DFT results

Within r2SCAN+rVV10 with HSE06 band edges, Br_Te in trigonal tellurium [P3_121, No. 152] is found to have a charge-state transition level (1+/0) referenced to the VBM of 0.45 eV, a donor ionization energy (1+/0) of 0.15 eV, an acceptor ionization energy (0/1-) of 0.50 eV and a charge-state transition level (0/1-) under the CBM of 0.10 eV.

Within DFT (r2SCAN), V_Sc-mediated Mg_Sc diffusion in bixbyite scandium sesquioxide [Ia-3, No. 206] (-4 charge state) (remark: The guest and the vacancy have formal charges of one sign, so they may repel, and be kept together only by the definition) is found to have an energy barrier for three-dimensional migration of 2.37 eV and a highest solute-jump saddle-point energy E_sp of 1.93 eV.

RuIrO4 [Cmmm] was studied in DFT (r2SCAN), where its Ru–O nearest-neighbor distance equals 1.95 Å and its Ir–O nearest-neighbor distance equals 1.96 Å.

F_O in tetragonal scheelite bismuth vanadium tetraoxide was studied in hybrid DFT (HSE06), where its charge-state transition level (1+/0) referenced to the VBM equals 1.81 eV and its donor ionization energy (1+/0) equals 1.48 eV.